CsRbIn2Br4 (C2) / optPBE-vdW / volume 42.0 Å3/atom
ZrNi2Ge3 (I4/mmm) / r2SCAN / volume 15.3 Å3/atom
PdNb2S6 (C2/m) / r2SCAN+D3(BJ) / volume 19.2 Å3/atom
Ca3Bi3As2PS3 (Cm) / PBEsol / volume 24.7 Å3/atom
Sn3SiSe8 (C222) / r2SCAN / volume 27.5 Å3/atom
Ag5Al (Cmmm) / r2SCAN+D4 / volume 16.6 Å3/atom
Y2Pt6Si (R-3m) / PET-OMAD-S (machine-learned potential) / volume 17.2 Å3/atom
BC2V6 (R-3) / PBEsol / volume 10.7 Å3/atom